Calculations on a two-dimensional structure of In3GaSe3S in Cm (2-layer) with HSE06@PBE yield a computed bandgap energy of 1.79 eV.